Relaxed structures from a DFT study of the recoil ejection of H from the surface of Si0.5Ge0.5(100)-(2×1), with one H on each dimer atom, then modified (added O: 19.6 per nm²)

They can include metastable forms, forms that only their symmetry keeps from distorting, and reference structures, such as a clean host or a free molecule. Many lattices were held, and may come from another functional. Learned potentials proposed many of the starting structures, and made any amorphous part.

A slab (28 Ge, 24 H, 24 O and 28 Si atoms), relaxed in r2SCAN with the first 32 atoms held:
104
Lattice="11.0667 0 0 0 11.0667 0 0 0 27" pbc="T T F"
H 3.598 0.842 2.015
H 9.121 0.841 2.006
H 4.704 1.916 2.02
H 10.257 1.954 2.036
H 0.807 3.582 2.037
H 6.372 3.599 2.017
H 1.93 4.685 2.029
H 7.483 4.721 2.046
H 9.133 6.326 2.044
H 3.584 6.371 2
H 4.724 7.489 2.036
H 10.237 7.505 2.044
H 0.831 9.102 2.049
H 6.342 9.119 2.042
H 1.928 10.234 2.017
H 7.467 10.225 2.018
Ge 2.767 0 2.959
Ge 8.3 0 2.959
Si 0 2.767 2.959
Ge 5.533 2.767 2.959
Ge 2.767 5.533 2.959
Si 8.3 5.533 2.959
Si 0 8.3 2.959
Si 5.533 8.3 2.959
Si 1.383 1.383 4.343
Ge 6.917 1.383 4.343
Si 4.15 4.15 4.343
Ge 9.683 4.15 4.343
Si 1.383 6.917 4.343
Si 6.917 6.917 4.343
Ge 4.15 9.683 4.343
Ge 9.683 9.683 4.343
Ge 11.039 0.018 5.704
Si 2.812 2.725 5.719
Si 0.074 5.563 5.686
Si 8.271 8.317 5.678
Si 5.58 11.035 5.711
Ge 8.236 2.79 5.811
Ge 5.484 5.566 5.766
Ge 2.729 8.3 5.792
Si 1.557 4.265 6.998
Ge 9.779 7.073 6.994
Ge 4.17 1.208 7.137
Si 9.546 1.243 7.065
Si 1.26 9.669 7.091
Ge 6.95 9.687 7.139
Si 6.671 4.047 7.166
Ge 4.145 6.978 7.324
O 10.498 2.009 8.145
O 7.457 4.919 8.32
Si 2.571 11.008 8.399
Si 0.092 3.413 8.523
Si 8.868 5.645 8.554
Ge 0.074 8.279 8.64
Si 5.712 8.307 8.582
Ge 5.451 2.647 8.664
O 9.958 4.474 8.736
Ge 2.685 5.567 8.699
Ge 8.358 11.056 8.655
O 1.921 1.251 9.108
O 6.753 7.279 9.303
O 2.866 9.95 9.617
O 5.267 9.202 9.868
Ge 7.35 1.817 10.033
O 0.66 3.237 10.048
Si 9.993 9.908 10.017
Ge 3.817 3.813 10.069
O 8.847 6.287 10.125
Si 1.977 2.303 10.338
Ge 1.329 6.886 10.314
Si 7.406 6.902 10.728
Si 4.002 9.691 10.741
O 0.044 10.871 10.774
Ge 10.422 5.339 11.221
O 4.315 0.033 11.437
O 6.728 1.022 11.546
O 6.64 5.713 11.466
Ge 8.846 3.292 11.563
O 1.7 1.577 11.76
O 7.625 8.08 11.769
O 3.57 8.548 11.804
Ge 8.854 9.364 12.041
Si 0.759 0.299 12.167
H 9.633 2.164 12.265
Si 5.366 0.826 12.392
Ge 4.091 3.818 12.513
O 10.134 6.136 12.819
H 8.139 10.464 12.815
O 4.691 2.182 12.915
O 7.671 3.761 12.876
O 1.681 10.267 12.877
Si 6.763 5.099 13
H 10.807 0.715 13.13
H 2.753 3.997 13.244
Ge 2.528 8.771 13.241
O 10.046 8.756 13.242
O 1.332 7.482 13.437
O 5.235 4.822 13.453
Si 10.773 7.373 13.666
O 5.623 10.896 13.659
H 7.344 6.069 13.932
H 5.983 0.209 14.466
H 3.384 8.878 14.485
H 10.538 7.108 15.092
